Task: estimate the hybrid DFT (HSE06) result for Al6ZnCa in #123.
Answer: bulk modulus K 63 GPa

Q: What does DFT-PBEsol give for Y2Si3 in #44?
A: The bulk modulus K is 84 GPa.

Task: estimate the MACE-MPA-0+D3(BJ) (machine-learned potential) result for ZnHg2O3 in Cc.
Answer: bulk modulus K 90 GPa

Task: estimate the SevenNet-l3i5 (machine-learned potential) result for PtAg5 in Cmmm.
Answer: bulk modulus K 115 GPa

Q: What does PET-OMAD-S (machine-learned potential) give for ZrMg2N2 in #164?
A: The bulk modulus K is 103 GPa.

Task: estimate the DFT (r2SCAN) result for CoIn2 in I4/mcm (remark: doubtful).
Answer: bulk modulus K 101 GPa

Task: estimate the PET-OMat-S (machine-learned potential) result for NiNb in #129.
Answer: bulk modulus K 181 GPa

Task: estimate the DFT-PBEsol result for Al2GaSb3 in #156.
Answer: bulk modulus K 53 GPa

Task: estimate the DFT-PBEsol result for Ga5Sb3Te3 in #25.
Answer: bulk modulus K 36 GPa

Q: What does DFT-PBEsol give for Mn4Al4SiGe3 in I4mm?
A: The bulk modulus K is 141 GPa.

Q: What does SevenNet-0+D3(BJ) (machine-learned potential) give for LaAsO3 in #160?
A: The bulk modulus K is 47 GPa.

Task: estimate the PET-OMat-S (machine-learned potential) result for CuCd4 in #139.
Answer: bulk modulus K 52 GPa

Task: estimate the DFT-PBEsol result for Hg4STe3 in #156.
Answer: bulk modulus K 44 GPa

Q: What does HSE12s give for PdSr3As4 in #71?
A: The bulk modulus K is 54 GPa.

Task: estimate the SevenNet-l3i5+D3(BJ) (machine-learned potential) result for LaIBr2 in #36.
Answer: bulk modulus K 22 GPa

Q: What does DFT (r2SCAN) give for Ti2Si2TeSe in #99 (remark: doubtful: it relaxed to a cell whose proportions differ from the given one's by over 8%)?
A: The bulk modulus K is 50 GPa.

Q: What does MACE-MPA-0 (machine-learned potential) give for CuNaC2 in #123?
A: The bulk modulus K is 42 GPa.

Task: estimate the hybrid DFT (HSE06) result for MgLi2SiSe4 in Pmn21.
Answer: bulk modulus K 36 GPa

Task: estimate the DFT-PBEsol result for Pd2Co2Sr3BaN2 in #69.
Answer: bulk modulus K 75 GPa

Q: What does r2SCAN+D3(BJ) give for Ti4Al2O11 in #2?
A: The bulk modulus K is 47 GPa.

Task: estimate the MACE-MPA-0 (machine-learned potential) result for YLaRbKTe4 in #10.
Answer: bulk modulus K 23 GPa

Q: What does MACE-MPA-0 (machine-learned potential) give for Zn2SO in #6?
A: The bulk modulus K is 86 GPa.

Task: estimate the PET-OMAD-S (machine-learned potential) result for In2GaSb3 in I-4m2.
Answer: bulk modulus K 44 GPa

Q: What does PET-MAD-S 1.6 (machine-learned potential) give for HgCd4Te5 in #44?
A: The bulk modulus K is 37 GPa.

Task: estimate the DFT-PBEsol result for SnCaSeTe in #25.
Answer: bulk modulus K 41 GPa

Q: What does hybrid DFT (HSE06) give for Al2InZr in #123?
A: The bulk modulus K is 98 GPa.

Task: estimate the SevenNet-l3i5 (machine-learned potential) result for IrNb8 in #139.
Answer: bulk modulus K 199 GPa

Q: What does DFT-PBEsol give for Sr2H2O2ClBr in #156?
A: The bulk modulus K is 38 GPa.

Task: estimate the PET-OMat-S (machine-learned potential) result for CdAl2 in Fm-3m.
Answer: bulk modulus K 57 GPa

Task: estimate the SevenNet-0 (machine-learned potential) result for Ba2AlSi in Amm2.
Answer: bulk modulus K 22 GPa

Task: estimate the PET-OMAD-S (machine-learned potential) result for TlYTe2 in #12.
Answer: bulk modulus K 35 GPa

Task: estimate the DFT-PBEsol result for InScO3 in R3c.
Answer: bulk modulus K 175 GPa